DFT results

formula, case, functional, remark, "energy of the initial state relative to the neutral dangling bond alone, H2 in the gas and an electron at the conduction edge of Si0.75Ge0.25 [eV]", "energy of the transition state relative to the neutral dangling bond alone, H2 in the gas and an electron at the conduction edge of Si0.75Ge0.25 [eV]", "energy of the final state relative to the neutral dangling bond alone, H2 in the gas and an electron at the conduction edge of Si0.75Ge0.25 [eV]"
SiO2 on Si0.75Ge0.25(110) strained to Si, "Si dangling bond (backed by three Si, a centre of the Pb family) near the interface, 0.9 Å into the Si0.75Ge0.25 from interface 1, total charge -1, reaction: Si-H + H in a bond of the channel → bare Si + H2", HISS, one path at one site in one model; the bonds that change differ from those named; the same calculation in HSE06 missed its lab check, -0.02, 0.88, -0.15